First-principles data

- tetragonal SiWO₅ [I4mm], at 6 GPa: DFT (PBE) (remark: doubtful) electron effective mass 1.08 m0
- orthorhombic AlLiS₂ [Pmmm]: DFT (PBE) electron effective mass 0.52 m0
- M'-TaLuO₄ [P2/c], +1.5% uniaxial strain along [010]: DFT (PBEsol) (remark: doubtful) electron effective mass 1.96 m0
- monoclinic NbTaK₆O₁₆ [C2]: DFT (PBE) (remark: doubtful) electron effective mass 3.84 m0